Calculated properties

Task: estimate the MACE-MPA-0 (machine-learned potential) result for GaAlP2 (space group Pmc21) (+1.12% shear strain between [010] and [001]).
Answer: energy difference ΔE with respect to the unstrained lattice 0.296 meV/atom and τ$_{shear}$ 0.403 GPa

Task: estimate the GFN1-xTB (tight binding) result for In6GaP7 (space group R3m).
Answer: Voigt–Reuss–Hill shear modulus 26.44 GPa, E$_{VRH}$ 70.30 GPa, second-order elastic constant C$_{11}$ 106.8 GPa, second-order elastic constant C$_{12}$ 51.18 GPa, second-order elastic constant C$_{13}$ 45.76 GPa and second-order elastic constant C$_{33}$ 120.1 GPa